Task: estimate the HSE result for V$_7$Ru intermetallic (I4/mmm, no. 139).
Answer: density of states within about 0.2 eV of the Fermi level 0.797 states/eV per atom

Q: What does r²SCAN give for Ba$_4$PtAg intermetallic (C2/m, no. 12)?
A: The density is 4.793 g/cm³, the mean distance to the nearest neighbour is 3.165 Å, the lattice constant a is 17.29 Å, the lattice constant b is 4.664 Å, the lattice constant c is 8.237 Å and the β of the conventional cell is 117.2 °.

Q: What does GGA-PBEsol give for InMg$_2$O$_6$Sb (R3, no. 146) (+1% [0001] uniaxial strain)?
A: The median energy of the optical transitions is 8.526 eV, the energy relative to the unstrained cell is 0.627 meV/atom and the uniaxial stress, positive in tension is 2.034 GPa.

Q: What does GGA-PBEsol give for AlAs$_2$In$_2$P (Pm, no. 6) (+2% [001] uniaxial strain, lateral dimensions fixed) (remark: doubtful: the gap is so narrow that the bands may be inverted)?
A: The hole mass (harmonic mean over directions) is 0.063 m_e.

Q: What does PBEsol+SOC give for the cobalt palladium germanide Co$_6$PdGe$_4$ (P3m1, no. 156)?
A: The density of states within about 0.4 eV of the Fermi level is 1.067 states/eV per atom, the largest spin moment on one atom is 1.282 μB and the largest orbital moment on one atom, in size is 0.123 μB.

Q: What does HSE give for Al4GaP3As2 (Cm)?
A: The computed band gap is 1.92 eV.

Task: estimate the EAM (force field) result for MoNi$_7$ intermetallic (P$\bar{6}$m2, no. 187).
Answer: shear modulus (Hill average) 43.77 GPa, Young's modulus (Hill average) 119.8 GPa, elastic constant C11 232.2 GPa, elastic constant C12 179.3 GPa, elastic constant C13 69.82 GPa and elastic constant C33 269.0 GPa

Q: What does r²SCAN give for Mg$_2$PdAl intermetallic (P4/mmm, no. 123) (-1.2% [100] uniaxial strain)?
A: The computed band gap is 0.00 eV.

Q: What does HSE give for Sr$_2$Ca$_3$Ni$_2$ intermetallic (C2/m, no. 12)?
A: The density of states within about 0.2 eV of the Fermi level is 0.382 states/eV per atom, the shear modulus (Hill average) is 11.60 GPa, the Young's modulus (Hill average) is 29.52 GPa, the Poisson's ratio (Hill average) is 0.273, the longitudinal speed of sound in a polycrystal is 3.510 km/s and the transverse speed of sound in a polycrystal is 1.962 km/s.

Task: estimate the r2SCAN+rVV10 result for the titanium tin platinum selenide TiSn$_2$Pt$_2$Se$_{10}$ (P3m1, no. 156) (-1.2% [1$\bar{1}$00] uniaxial strain).
Answer: energy relative to the unstrained cell 1.107 meV/atom and uniaxial stress, positive in tension -1.293 GPa

Q: What does rev-vdW-DF2 give for HfSSe$_2$TaTe (C2/m, no. 12) (biaxially strained by +1.6% in the (010) plane)?
A: The density of states within about 0.4 eV of the Fermi level is 0.411 states/eV per atom, the energy relative to the unstrained cell is 2.867 meV/atom and the mean in-plane stress, positive in tension is 1.201 GPa.

Task: estimate the MACE-MPA-0 (machine-learned potential) result for AlGaHfMgO$_6$ (R3, no. 146).
Answer: elastic constant C44 68.67 GPa, Poisson's ratio (Hill average) 0.289, longitudinal speed of sound in a polycrystal 6.561 km/s, transverse speed of sound in a polycrystal 3.572 km/s and elastic Debye temperature 542.6 K

Task: estimate the GGA-PBEsol result for Y2Co2O5 (P42/m).
Answer: transverse speed of sound in a polycrystal 3.254 km/s and elastic Debye temperature 485.5 K

Task: estimate the GGA-PBEsol result for O$_6$PbTeTi (P$\bar{6}$c2, no. 188).
Answer: formation energy -1.86 eV per atom

Q: What does r²SCAN give for the strontium titanium antimonide SrTiSb$_2$ (R$\bar{3}$m, no. 166)?
A: The volume is 28.4 Å³ per atom.

Task: estimate the DFT-LDA result for BaMg$_2$O$_7$Si$_2$ (C2/c, no. 15) (+2% [100] uniaxial strain).
Answer: computed band gap 4.52 eV